Calculated properties

Within PBEsol, Al1 Cu1 Pd2 in Fmmm is found to have a mean atomic volume of 13.4 Å^3/atom.

Ca2 Sr1 Zn1 in P4mm was studied in HSE06, where its mean atomic volume equals 37.1 Å^3/atom.

Within HSE06, Cu1 Pd1 Sc1 Sn1 in F-43m is found to have a DOS near EF (about ±0.2 eV) of 0.256 states/eV per atom, a mean magnitude of the group velocity on the Fermi surface of 6.570 10⁵ m/s, an arithmetic mean of the Voigt and Reuss shear moduli of 35.11 GPa, an isotropic Young's modulus in the Voigt–Reuss–Hill (VRH) scheme of 95.94 GPa, an elastic stiffness constant C11 of 135.6 GPa and an elastic stiffness constant C12 of 111.8 GPa.

AuMnS2 in R-3m (on the lattice of AuCoS2) was studied in r²SCAN, where its magnetic moment per atom equals 0.50 μ_B/atom.

Zr2AuZn in Pmmm was studied in r²SCAN, where its calculated band gap equals 0.00 eV.

Li2Ca2Br5Cl in P1 was studied in r²SCAN, where its static relative permittivity equals 8.9.

Ag1 Fe1 Ni5 Pt1 in P4/mmm was studied in r²SCAN, where its magnetic moment per atom equals 0.88 μ_B/atom.

Ni3Sn-type La3Al was studied in SCAN, where its DOS near EF (about ±0.2 eV) equals 1.049 states/eV per atom.